Calculated properties

We ran HSE on the (100) surface of TiAgIn in C2/m (14.3 Å film) and found that its WF is 4.06 eV. When the (100) surface of SrAgVTe3 in P21/m (7.6 Å film) is calculated with mBEEF (remark: doubtful), the WF is 4.81 eV. We ran r2SCAN+rVV10 on a neutral Vac<sub>S</sub> center (next to 1 Nb and 2 V) in a sheet of VMoNbS<sub>6</sub> (supercell size: 27 atoms) and found that its WF is 5.87 eV. In experiments on CeC2 (I4/mmm), the work function is 2.49 eV. When alpha-cerium dicarbide(110) surface (d<sub>slab</sub> = 10.5 Å) is calculated with MS1, the WF is 2.39 eV. When Fe<sub>7</sub>Ir(100) surface in I4/mmm (d<sub>slab</sub> = 6.0 Å) is calculated with GGA-PBEsol, the WF is 5.04 eV. We ran rMS-RPBEl on the (11-20) surface of Y2PtTe in R-3m (8.2 Å film) and found that its WF is 3.28 eV. We ran LDA on FePt<sub>2</sub>Zn(110) surface in P4/mmm (d<sub>slab</sub> = 9.8 Å) and found that its WF is 5.22 eV. We ran GGA-PBEsol on HfNb<sub>2</sub>VC<sub>4</sub>(100) surface in I4/mmm (d<sub>slab</sub> = 4.4 Å) and found that its WF is 3.38 eV.